When an O atom (bonded to 2 In and 1 Ga; 2.57 Å from the defect) at interstitial H (charge +1; as a hydroxyl; nearest metals Zn at 2.4 Å, In at 2.6 Å, In at 2.7 Å, Zn at 2.9 Å and Zn at 3.0 Å) in a-InGaZnO₄ model prepared by cooling at 3 K/ps is calculated with r²SCAN (remark: such values missed their lab check; a learned potential made the glass), the ¹⁷O quadrupolar coupling constant C_Q is 5.73 MHz and the quadrupole asymmetry parameter η is 0.15.